We ran MS-PBEl on chalcopyrite MgSiP$_2$ (No. 122) (uniaxial [100] strain of +1%) and found that its elastic strain energy is 0.527 meV/atom and its stress along the uniaxial loading direction (positive for tension) is 0.818 GPa. When CaIn$_2$PbBr$_6$ (No. 146) (uniaxial [0001] strain of -3%) is calculated with GGA-PBEsol, the elastic strain energy is 0.828 meV/atom and the stress along the uniaxial loading direction (positive for tension) is -0.243 GPa. We ran vdW-DF3-opt1 on LaInF$_6$ (No. 225) ((001) in-plane biaxial strain of +1%) and found that its elastic strain energy is 2.560 meV/atom and its average in-plane stress (tensile positive) is 1.909 GPa. We ran r²SCAN on InAl3SbAs3 (P3m1) (-3% biaxial strain in the (10-10) plane) and found that its elastic strain energy is 20.23 meV/atom and its average in-plane stress (tensile positive) is -4.290 GPa. We ran GGA-PBEsol on wurtzite ZnS (P63mc) (+2.4% uniaxial strain along [11-20], other dimensions held) and found that its elastic strain energy is 3.308 meV/atom and its stress along the uniaxial loading direction (positive for tension) is 2.899 GPa. When post-perovskite MgGeO$_3$ (No. 63) (uniaxial [010] strain of +2.25%) is calculated with r²SCAN, the elastic strain energy is 4.709 meV/atom and the stress along the uniaxial loading direction (positive for tension) is 7.358 GPa. When MnCo (No. 221) (under biaxial strain of +3.6% in the (110) plane, other dimensions fixed) is calculated with MACE-MPA-0 (machine-learned potential), the elastic strain energy is 38.36 meV/atom and the average in-plane stress (tensile positive) is 13.13 GPa. We ran r2SCAN+rVV10 on AtCl$_3$ (No. 36) (sheared by +3.6% between the [100] and [001] axes) and found that its elastic strain energy is 0.609 meV/atom and its shear component of the stress tensor is 0.176 GPa. When cubic Hf$_3$N$_4$ (No. 220) (uniaxial [110] strain of -1.5%) is calculated with PET-MAD-S 1.6 (machine-learned potential), the elastic strain energy is 2.017 meV/atom and the stress along the uniaxial loading direction (positive for tension) is -4.156 GPa. We ran r²SCAN on Ba$_2$NF (No. 166) (under biaxial strain of +2.4% in the (0001) plane, other dimensions fixed) and found that its elastic strain energy is 10.15 meV/atom and its average in-plane stress (tensile positive) is 2.821 GPa. When ordered Sn$_{0.125}$Si$_{0.875}$ (No. 146) ((0001) in-plane biaxial strain of +3%) is calculated with HSE, the elastic strain energy is 17.27 meV/atom and the average in-plane stress (tensile positive) is 4.632 GPa. When ordered Cs$_{0.5}$Rb$_{0.5}$AuTeSe$_2$ (No. 5) (uniaxial [100] strain of +0.5%) is calculated with GGA-PBEsol, the elastic strain energy is 0.058 meV/atom and the stress along the uniaxial loading direction (positive for tension) is 0.120 GPa. When ordered W$_{0.75}$Mo$_{0.25}$S$_{0.5}$Se$_{1.5}$ (No. 156) ((0001) in-plane biaxial strain of +0.75%) is calculated with rVV10, the elastic strain energy is 1.566 meV/atom and the average in-plane stress (tensile positive) is 1.603 GPa. We ran PET-OMAD-S (machine-learned potential) on HfSiC2 (Pmc21) (-2.4% biaxial strain in the (001) plane) and found that its elastic strain energy is 17.52 meV/atom and its average in-plane stress (tensile positive) is -9.012 GPa. When Ga$_2$Se$_3$ (No. 109) ((001) in-plane biaxial strain of +2.4%) is calculated with LDA, the elastic strain energy is 7.013 meV/atom and the average in-plane stress (tensile positive) is 1.650 GPa. We ran PET-MAD-S 1.6 (machine-learned potential) on FeSi-type RuSi (P213) (-2% biaxial strain in the (111) plane) and found that its elastic strain energy is 10.91 meV/atom and its average in-plane stress (tensile positive) is -6.806 GPa.